Simulation summary

Crystal; Case; Functional; Remark; Result
SnO2 (P42/mnm) with Cl on 3.12% of the O sites (1.7×10²¹ cm⁻³); periodic array of neutral dopants, at the undoped r2SCAN lattice, site symmetry mm2, no spin-orbit coupling; HSE06 on r2SCAN geometries; "not checked against measurements; another form is close in energy, and other methods may prefer it"; "rigid-band Fermi level above the CBM of the pristine host at the same electron density 1.620 eV; g(EF) of the undoped host in the rigid-band model at equal electron concentration 2.1e+21 per eV per cm³"
the reaction Ru(chd)(CO)2* → Ru(chd)(CO)* + CO* on Ru(10-15); chd: 1,3-cyclohexadiene; r2SCAN+rVV10//rev-vdW-DF2; the same calculation in rev-vdW-DF2 missed its lab check; activation barrier relative to the adsorbed reactant 0.14 eV
a free-standing (112) film of 8 cation layers cut from tetragonal (P42/nmc) Hf0.5Zr0.5O2; indexed on a 3.6 × 3.6 × 5.2 Å cell, Hf and Zr in alternate planes, with 1 × (O added as a peroxide) on each face per 37 Å² cell; HSE06 on r2SCAN+rVV10 geometries; "not checked against measurements; the k-mesh can miss a band edge"; bulk-referenced electron affinity (average of the two surfaces) 2.36 eV
α-quartz SiO2; Si-site Cr (Cr_{Si}), charge +1, spin 1/2, about C2 symmetry, nucleus: O with 2 Si at 1.60 to 1.62 Å, 3.98 Å from the atom with the most spin, mean of 2 alike; DD-PBE0 on HSE06 geometries; -; "¹⁷O isotropic hyperfine coupling constant -0.28 MHz; uniaxial hyperfine constant b of the oxygen-17 nucleus (A∥ = a + 2b) 0.28 MHz; ¹⁷O NQCC -5.47 MHz; local spin population from Voronoi analysis -0.001 electrons"
adsorbed Mo cluster of size n = 2 on Rh(111); lowest-energy structure lying parallel to the surface; PBEsol; -; "shortest Mo-Mo distance in the cluster 2.25 angstrom; shortest adsorbate–Rh(surface) distance 2.34 angstrom; cluster charge by Bader (QTAIM) partitioning 0.97 e; total Hirshfeld spin moment of the cluster 0.0 Bohr magnetons; metal–support adhesion energy of the whole cluster, with the free cluster held in its adsorbed shape (positive if bound) 7.72 eV"
the gas-phase ion-pair formation e⁻ + Zn(CF3) → Zn⁺ + CF3⁻ + e⁻; -; r2SCAN-D4//ωB97X-D3(BJ); not checked against measurements; Eth (thermochemical, 0 K) 8.68 eV
an O vacancy near the interface of SiO2 on the polar faces of 4H-SiC; 5.2 Å into the amorphous SiO2 from interface 1, the Si face, (0001), of 4H-SiC against SiO2, total charge 0, reaction: Si-Si + H2 → Si-H + H-Si; HISS; "one path at one site in one model; not checked against measurements"; "forward energy barrier 2.08 eV; activation energy of the reverse reaction 3.70 eV; reaction energy, ΔE -1.62 eV"
gas-phase reaction ZnCl2 → ZnCl + Cl; -; ωB97M(2)//PBE0-D3(BJ); -; ΔH_rxn at 298 K 428.0 kJ/mol
monoclinic ZrO2; Zr-site Hg (Hg_{Zr}), N↑ − N↓ equivalent to 0 μB at q = 0 and 1 μB at q = -1, higher-lying local minimum at q = -1; DD-r2SCAN; one charge is never the lowest (negative U); "configuration-coordinate difference ΔQ between the q = 0 and q = -1 equilibrium geometries 8.44 amu^½ Å; largest atomic displacement between the 0 and -1 charge states 0.75 angstrom"
H-terminated Si(110) (one H per top-layer Si atom); reaction SiH4 → SiH3* + H* (opening one of the surface's Si-Si bonds), slab cell with a surface area of 1.25 nm²; rev-vdW-DF2//r2SCAN+rVV10; not checked against measurements; adsorbed-product state energy with respect to the isolated reactants 0.88 eV
Ba-substituted perovskite SrTiO3 (1 Ba on Sr sites per 4 formula units); (110) film clamped to the lattice of SrRuO3, space group Pm, pseudocubic axes a ≤ b; PBEsol on r2SCAN+rVV10 geometries; "this method missed its lab check; functionals give different space groups; for one orientation of the dopants"; "clamped-ion permittivity ε∞,a 6.15; relative permittivity at optical frequencies for E ∥ b 6.15; ε∞ along c 6.30"
the aqueous equilibrium [Pb(H2O)6]²⁺ + C3H4N2 ⇌ [Pb(C3H4N2)(H2O)3]²⁺ + 3 H2O; ligand, in any protonation state: imidazole; ωB97M-V/SMD//B3LYP-D4 with no outer waters; "this method missed its lab check; the method's mean absolute error on like measurements is 8.1 log units"; "log K for binding at 25 °C 3.3; ΔG°_rxn(25 °C) -19.0 kJ/mol"
interstitial O2 in amorphous InGaZnO_x (In:Ga:Zn = 2:1:1); at a site beside a void where it rests at charge 0 as a triplet O2 molecule, with O bonded to In at 2.61 Å, and O bonded to Zn at 2.30 Å, Fermi level at the conduction band minimum, against O2 gas; HISS; "a learned potential made the glass; not checked against measurements, and a related check on crystals missed; without dispersion; one site in one model"; defect formation energy, q = 0 1.57 eV
rutile TiO2 with 2 Ga_Ti and 1 V_O per 8-f.u. cell; (110) film, biaxial strain ε = -2%, minimum-energy configuration among those sampled, Cm space group, ideal rutile coordinates with a ≤ b; PBEsol; "not checked against measurements; for one orientation of the dopants; undoped rutile TiO2 comes out much too soft; includes local shifts around the defects"; "average Ti polar off-centering along a 0.064 angstrom; site-averaged Ti polar displacement δb 0.064 angstrom; average polar shift of Ti in the c direction 0.078 angstrom"
gas-phase dissociative electron attachment e⁻ + SiMe3(SH) → SiMe2(SH) + CH3⁻; -; B2GP-PLYP-D3(BJ)//ωB97X-D3(BJ); not checked against measurements; Eth (thermochemical, 0 K) 3.82 eV
the aqueous cleavage of the Ge-Sn bond of GeF3-SnH3 (a cluster model of GeSn) by F⁻; 3 further explicit waters, etchant at 1 mol/L, associative path; LC-ωPBE-D3(BJ)/SMD//B3LYP-D4; this method missed its lab check; "ΔG of the reactant complex vs. separated reactants (25 °C) 43.7 kJ/mol; free-energy difference at 25 °C (first intermediate, an adduct, minus separated reactants) 4.6 kJ/mol; Gibbs energy of the Ge–O bond-forming transition state (TS2) at 25 °C measured from the reactants at infinite separation 20.9 kJ/mol; relative free energy at 25 °C of the adduct formed as the second intermediate, with the sum of the isolated reactants set to zero 18.0 kJ/mol; free energy of the third transition state (Ge-Sn bond breaking) with respect to the isolated reactants at 25 °C 128.8 kJ/mol; Gibbs energy at 25 °C of the third reaction intermediate (bond broken, new group bonded to the center) minus that of the separated reactants 119.4 kJ/mol"
two-atom system of uncharged Ge and Ta in free space; pair energy minus the sum of the isolated-atom energies, lowest state found; scalar-relativistic ωB97M-V; "not checked against measurements; lacks spin-orbit coupling, which matters here"; "interatomic potential at 1.6 Å 11.02 eV; interatomic potential at 1.8 Å 2.617 eV; interatomic potential at 2 Å -0.849 eV; interatomic potential at 2.2 Å -1.903 eV"
reaction chd* → cyclo[CH2CHCHCHCHCH]* + H* on Ir(111) precovered with 11.6 F per nm²; 1.03 nm² cell, chd: 1,3-cyclohexadiene; r2SCAN+rVV10//rev-vdW-DF2; the same calculation in rev-vdW-DF2 missed its lab check on clean surfaces' barriers; "activation barrier relative to the adsorbed reactant 0.36 eV; ΔΔE_TS (covered − clean, each vs. gas phase) -0.86 eV"
aqueous-phase [Ga(C10H12N2O8)]−; "distorted octahedral, singlet, ligand bound by 2 amine N and 4 carboxyl O; ligand, in any protonation state: ethylenediaminetetraacetate"; ωB97M-V/SMD//B3LYP-D4 with no outer waters; -; "ε_HOMO -9.832 eV; LUMO energy (may be a diffuse state) 0.833 eV; continuum solvation energy -329.6 kJ/mol; dipole moment (origin at the center of mass) 19.72 D"
gaseous SnCl3(OSiH3); name: trichloro(siloxo)tin; ωB97M-V//ωB97X-D3(BJ); -; "chlorine 3p content of the orbital containing the added electron in the relaxed negative ion 44 %; tin 5s content of the orbital containing the added electron in the relaxed negative ion 33 %; tin 5p content of the orbital containing the added electron in the relaxed negative ion 15 %; √⟨r²⟩ of the excess-electron orbital at the anion's equilibrium structure 2.3 angstrom"
gaseous ReS2; name: rhenium disulfide; ωB97M-V//ωB97X-D3(BJ); "not checked against measurements; a ground state's spin is unsure"; adiabatic ionization energy 8.48 eV
CoCl2(10-14); reaction Co* + 2 Cl* + HBr(g) → Co vacancy + CoClBr(g) + HCl(g) at a top Co atom (originally bonded to 5 Cl), A = 1.49 nm² per surface cell; HSE06-D3(BJ)//r2SCAN+rVV10; r2SCAN+rVV10 missed its lab check on which materials etch; energy change of the overall reaction per etched atom 2.88 eV
an N vacancy near the interface of Al2O3 on Al0.25Ga0.75N(0001); 1.5 Å into the Al0.25Ga0.75N from interface 1, the Ga face, (0001), of Al0.25Ga0.75N against Al2O3, at a site bonded to 1 Al + 3 Ga; HISS; "one site in one model; the defect moves or rebonds away from this site; the same calculation in HSE06 missed its lab check"; effective U for charge state 0 -0.90 eV
the reaction NH3* → NH2* + H* on N-terminated ε-TaN(10-11); -; rev-vdW-DF2; not checked against measurements; energy of reaction with all species adsorbed separately -1.23 eV
nitrogen substituting for oxygen in amorphous indium gallium oxide with In:Ga = 3:1; where the host O had one 2.01 Å bond to Ga and three bonds to In of 2.07, 2.08 and 2.28 Å; DD-PBE0; "a learned potential made the glass; not checked against measurements, and a related check on crystals missed; a single hole may be bound too weakly; one site in one model"; "Ec − ε(+1/0) 0.63 eV; Ec − ε(0/-1) 1.23 eV; ε(+1/0) − Ev 2.32 eV; ε(0/-1) − Ev 1.71 eV"
electron attachment to an isolated CF3CH2CHF2 molecule with dissociation into neutral CHF2CH2 and the CF3⁻ anion; parent molecule: 1,1,1,3,3-pentafluoropropane; CCSD(T)//ωB97X-D3(BJ); not checked against measurements; Eth (thermochemical, 0 K) 2.52 eV
the reactant complex of the gas-phase insertion SiH3N(CH3)2 + SiCl2 → CH3N(CH3)SiH2SiHCl2; singlet; ωB97X-D3(BJ); -; "interatomic distance R(Si-H) for the bond cleaved during the reaction 1.47 angstrom; Mayer bond order of the reaction's scissile Si–H bond 0.97; Si–Si distance (bond formed in the reaction) 3.25 angstrom; bond order (Mayer) of the Si-Si bond created by the reaction 0.04; r_Si–H (bond formed during the reaction) 3.42 angstrom; Si-H MBO (bond formed on reaction) 0.00"
an isolated pair of neutral Xe atoms; lowest electronic state found, relative to the separate atoms; scalar-relativistic ωB97M-V; the same calculation in r2SCAN missed its lab check on noble gases' repulsion below 80 eV; "interatomic potential at 1.4 Å 93.83 eV; interatomic potential at 1.5 Å 69.73 eV; interatomic potential at 1.6 Å 52.23 eV; interatomic potential at 1.8 Å 30.60 eV; interatomic potential at 2 Å 17.82 eV; interatomic potential at 2.2 Å 10.31 eV"
Si–H bond-breaking reaction of Si(OSiH3)(SiH3)2–H, a cluster model for native SiO_x on Si, with HF2⁻(aq); 3 additional explicit water molecules, 1 M etchant, associative mechanism; LC-ωPBE-D3(BJ)/SMD//B3LYP-D4; "this method missed its lab check; rough, as its top isn't a saddle"; "Δ‡G at 25 °C (greatest increase from the reactants or any preceding local minimum) 86.6 kJ/mol; log10 of the per-bond transition state theory rate in s⁻¹ at 25 °C in 1 M etchant -2.4"
reaction Al(EtCp)I* → Al(EtCp)* + I* on Al/Co-terminated CoAl(110); -; r2SCAN+rVV10//rev-vdW-DF2; "this method puts whole depositions too far uphill; the slab's lower magnetic state isn't used"; energy of reaction with all species adsorbed separately -0.39 eV
free-standing HfO2 slab (parent phase: tetragonal P42/nmc, orientation: (100), cation layers: 3); indices based on a 3.6 × 3.6 × 5.2 Å unit cell, bare surfaces; PBEsol on r2SCAN+rVV10 geometries; not checked against measurements; energy of the parent bulk crystal relative to the bulk monoclinic (P21/c) phase 134.8 meV per cation
gas-phase reaction Mo(OiPr)6 → Mo(OH)(OiPr)5 + propene; -; r2SCAN-D4//PBE0-D3(BJ); not checked against measurements; ΔH^‡(298 K), single step 215.3 kJ/mol